Calculated properties

Li4SiO4 (lithium orthosilicate) (Cmcm), using the Li4GeO4 cell parameters / GGA-PBEsol (remark: doubtful) / orientationally averaged effective hole mass (harmonic average) 2.946 m_0
K2PbSnI6 (P4/mmm) / GGA-PBE / orientationally averaged effective hole mass (harmonic average) 0.089 m_0
In2GeSiO7 (Cm) / GGA-PBEsol / orientationally averaged effective hole mass (harmonic average) 1.917 m_0
SnGe3Si2N8 (Imm2), +1% biaxial strain in the (001) plane / GGA-PBEsol (remark: doubtful) / orientationally averaged effective hole mass (harmonic average) 0.962 m_0
In2GaAlN4 (P3m1) / GGA-PBE / orientationally averaged effective hole mass (harmonic average) 0.245 m_0
Li8GeO6 (R-3), biaxial ε∥ = +1.6%, (0001) plane / GLLB-SC (remark: doubtful) / orientationally averaged effective hole mass (harmonic average) 1.603 m_0
LiZnP (lithium zinc phosphide) (F-43m), uniaxial strain ∥ [110]: +0.75% / SCAN / orientationally averaged effective hole mass (harmonic average) 0.241 m_0 / energy difference ΔE with respect to the unstrained lattice 0.373 meV atom⁻¹ / tension-positive uniaxial stress 1.019 GPa
Ta2Mo2O11 (R-3m), uniaxial strain ∥ [11-20]: +2.25% / PBE+D3(BJ) (remark: doubtful) / orientationally averaged effective hole mass (harmonic average) 2.460 m_0
CaSnCl4 (P4/nmm) / GLLB-SC / orientationally averaged effective hole mass (harmonic average) 3.202 m_0
In2GaAlO6 (P-6m2) / PBE+D4 / orientationally averaged effective hole mass (harmonic average) 1.886 m_0
lutetium hafnate pyrochlore / GGA-PBE (remark: doubtful) / orientationally averaged effective hole mass (harmonic average) 1.181 m_0
beta-silicon nitride (P63/m), strained +1.5% in shear between [1-100] and [11-20] / GFN1-xTB (tight binding) / orientationally averaged effective hole mass (harmonic average) 1.702 m_0 / energy difference ΔE with respect to the unstrained lattice 0.639 meV atom⁻¹ / stress in shear 1.204 GPa
Y2ScInN4 (R3m), strained +2.25% in shear between [1-100] and [0001] / GGA-PBEsol / orientationally averaged effective hole mass (harmonic average) 0.491 m_0 / energy difference ΔE with respect to the unstrained lattice 1.988 meV atom⁻¹ / stress in shear 2.168 GPa
SnS2 (Fd-3m), +1.6% uniaxial strain along [111], other dimensions held / GGA-PBEsol / orientationally averaged effective hole mass (harmonic average) 0.832 m_0 / energy difference ΔE with respect to the unstrained lattice 1.474 meV atom⁻¹ / tension-positive uniaxial stress 1.353 GPa
Sr2HfPbO6 (Fm-3m) / r²SCAN (remark: doubtful) / orientationally averaged effective hole mass (harmonic average) 1.261 m_0
AgH4InO4 (P2/m) / revPBE+D3(BJ) (remark: doubtful) / orientationally averaged effective hole mass (harmonic average) 2.930 m_0
cesium silver antimony bromide double perovskite / r²SCAN / orientationally averaged effective hole mass (harmonic average) 0.358 m_0
Mg3Zn2S5 (Immm), uniaxial strain ∥ [010]: -2% / GGA-PBEsol (remark: doubtful) / orientationally averaged effective hole mass (harmonic average) 0.698 m_0
2H-MoTe2 (P63/mmc) / LDA (VWN) / orientationally averaged effective hole mass (harmonic average) 1.500 m_0
delafossite copper tantalum nitride (R-3m) / TPSS / orientationally averaged effective hole mass (harmonic average) 0.326 m_0
TaNbO5 (Pm), +0.8% biaxial strain in the (001) plane / GGA-PBEsol (remark: doubtful) / orientationally averaged effective hole mass (harmonic average) 2.202 m_0
GaAl4Sb5 (R3m) / GGA-PBE / orientationally averaged effective hole mass (harmonic average) 0.115 m_0
Al4P2AsSb (Cm) / PBE+D3 / orientationally averaged effective hole mass (harmonic average) 0.253 m_0
Al5BN6 (P3m1), under 5 GPa pressure / r²SCAN / orientationally averaged effective hole mass (harmonic average) 0.836 m_0